## metal-insulator-metal stack of monoclinic (010) ZrO₂ with (001) TiN electrodes and an additional oxygen dose of 5.5 × 10¹⁴ atoms/cm², F on N's site (in the electrode's outer plane; nearest its centre are F at 0.0 Å, Ti at 2.2 Å and Ti at 2.3 Å) in a stack
PBEsol on r2SCAN geometries results
remark: atoms' shifts narrowly missed their lab check; one small model of the interface
initial-state Ti 2p BE with the defect minus that without it, for one atom 2.2 Å from the defect center: -0.09 eV
initial-state Ti 2p BE with the defect minus that without it, for one atom 2.3 Å from the defect center: -0.10 eV
defect-induced ΔEB(Ti 2p) (initial state, averaged over 2 atoms 2.4 Å from the defect center, lower of 2 distinct values there): -0.21 eV
defect-induced initial-state Ti 2p binding-energy shift for one atom 2.4 Å from the defect center (higher-valued of 2 site types at that distance): 0.00 eV
defect-induced O 1s BE shift without final-state effects (one atom 2.8 Å from the defect center, lower signed value of the 2 site types there): -0.25 eV
defect-induced initial-state O 1s binding-energy shift for one atom 2.8 Å from the defect center (higher-valued of 2 site types at that distance): -0.06 eV